Simulation summary

According to ωB97M-V//ωB97X-D3(BJ), the reaction RuH(CO)3(g) + e⁻ → Ru(CO)3⁻(g) + H(g) (remark: not checked against measurements; unsure, as CCSD(T) disagrees) has a minimum energy thermochemically required for the reaction at 0 K of 1.20 eV.

At the CCSD(T)//ωB97X-D3(BJ) level, the gas-phase ion-pair formation e⁻ + Al(NMe3) → Al⁻ + NMe3⁺ + e⁻ (remark: not checked against measurements) shows a minimum energy thermochemically required for the reaction at 0 K of 8.04 eV.

At the CCSD(T)//ωB97X-D3(BJ) level, the gas-phase dissociative ionization e⁻ + SnH(vinyl) → SnH + C2H3⁺ + 2 e⁻ (remark: not checked against measurements) shows a minimum energy thermochemically required for the reaction at 0 K of 11.36 eV.

According to ωB97M-V//ωB97X-D3(BJ), the reaction ZrCl3I(g) + e⁻ → ZrCl3⁻(g) + I(g) (remark: not checked against measurements; a ground state's spin is unsure) has a minimum energy thermochemically required for the reaction at 0 K of 1.83 eV.

At the B2GP-PLYP-D3(BJ)//ωB97X-D3(BJ) level, the gas-phase dissociative ionization e⁻ + BH(OH2) → B(OH2) + H⁺ + 2 e⁻ (remark: not checked against measurements; a structure keeps a stray imaginary mode; the neutral has a lower form) shows a minimum energy thermochemically required for the reaction at 0 K of 17.11 eV.

At the ωB97M-V//ωB97X-D3(BJ) level, the gas-phase ion-pair formation e⁻ + W(CF3)Cl5 → WCl5⁻ + CF3⁺ + e⁻ (remark: not checked against measurements; far from the other functionals) shows a minimum energy thermochemically required for the reaction at 0 K of 6.15 eV.

According to PBE0-D3(BJ)//ωB97X-D3(BJ), the gas-phase dissociative ionization e⁻ + NbOF → NbO⁺ + F + 2 e⁻ (remark: not checked against measurements) has a minimum energy thermochemically required for the reaction at 0 K of 12.89 eV.

At the PBE0-D3(BJ)//ωB97X-D3(BJ) level, the gas-phase ion-pair formation e⁻ + HfCl2(NH3) → HfCl(NH3)⁺ + Cl⁻ + e⁻ (remark: not checked against measurements) shows a minimum energy thermochemically required for the reaction at 0 K of 7.27 eV.

According to PBE0-D3(BJ)//ωB97X-D3(BJ), the gas-phase electron-impact dissociative ionization e + SiFClBrI → SiFClBr⁺ + I + 2e (remark: not checked against measurements) has a minimum energy thermochemically required for the reaction at 0 K of 11.24 eV.

At the B2GP-PLYP-D3(BJ)//ωB97X-D3(BJ) level, the gas-phase dissociative ionization e⁻ + W(CO)2(PH3) → W(CO)(PH3) + CO⁺ + 2 e⁻ (remark: not checked against measurements) shows a minimum energy thermochemically required for the reaction at 0 K of 17.09 eV.

At the r2SCAN-D4//ωB97X-D3(BJ) level, the gas-phase reaction e + ScCl3(OH2) → ScCl2(OH2) + Cl⁺ + 2e (remark: not checked against measurements) shows a minimum energy thermochemically required for the reaction at 0 K of 18.29 eV.

At the CCSD(T)//ωB97X-D3(BJ) level, the gas-phase dissociative electron attachment e⁻ + BMe(PH3) → B(PH3)⁻ + CH3 (remark: not checked against measurements; a ground state's spin is unsure) shows a minimum energy thermochemically required for the reaction at 0 K of 2.82 eV.

At the CCSD(T)//ωB97X-D3(BJ) level, the reaction SiOCl2(g) + e⁻ → SiOCl⁻(g) + Cl(g) (remark: not checked against measurements) shows a minimum energy thermochemically required for the reaction at 0 K of 1.14 eV.

At the B2GP-PLYP-D3(BJ)//ωB97X-D3(BJ) level, the gas-phase ion-pair formation e⁻ + BMe2(OtBu) → BMe(OtBu)⁺ + CH3⁻ + e⁻ (remark: not checked against measurements) shows a minimum energy thermochemically required for the reaction at 0 K of 9.37 eV.

At the CCSD(T)//ωB97X-D3(BJ) level, the gas-phase dissociative electron attachment e⁻ + TiCl(OMe)2 → Ti(OMe)2⁻ + Cl (remark: not checked against measurements) shows a minimum energy thermochemically required for the reaction at 0 K of 4.42 eV.

At the CCSD(T)//ωB97X-D3(BJ) level, the gas-phase reaction e + MoH2Cl4 → MoH2Cl3 + Cl⁺ + 2e (remark: not checked against measurements; some of this molecule's thresholds have a large triples correction; the neutral has a lower form) shows a minimum energy thermochemically required for the reaction at 0 K of 14.84 eV.